orthorhombic Hg2Zn3S4Se (Imm2, No. 44) by LDA => incompressibility 75 GPa